First-principles data

1. ordered Mg0.2Cd0.8O (P63mc, #186): GGA-PBEsol volume 15.4 Å³ per atom
2. ordered Sn1.5Ge0.5C (P3m1, #156): revPBE+D3(BJ) volume 19.8 Å³ per atom
3. pyrochlore Zr2Lu2O7 (Fd-3m, #227): GGA-PBE volume 13.1 Å³ per atom
4. Zr2CN (Pmmm, #47): MACE-MPA-0 (machine-learned potential) volume 12.7 Å³ per atom
5. ordered GaAs0.5Sb0.5 (P-4m2, #115): PBE+D4 volume 25.9 Å³ per atom
6. Sc6GaN7 (Immm), +1% biaxial strain in the (001) plane: SevenNet-l3i5 (machine-learned potential) volume 11.5 Å³ per atom
7. NbHf5C6 (C2/m, #12), biaxial ε∥ = +2%, (001) plane: GGA-PBE volume 12.7 Å³ per atom
8. Mo2NbTiO10 (P4mm, #99): GGA-PBE volume 14.4 Å³ per atom
9. ordered Cd0.5Zn0.5Te (P3m1, #156), -0.8% axial strain in the [1-100] direction: GGA-PBEsol volume 30.9 Å³ per atom
10. ordered AlP0.75Sb0.25 (R3m, #160): PET-OMAD-S (machine-learned potential) volume 22.3 Å³ per atom
11. TiVGe4 (F222), +1% uniaxial strain along [010]: r²SCAN volume 15.2 Å³ per atom
12. Ta2SrLi2S7 (I4/mmm, #139): r²SCAN volume 20.3 Å³ per atom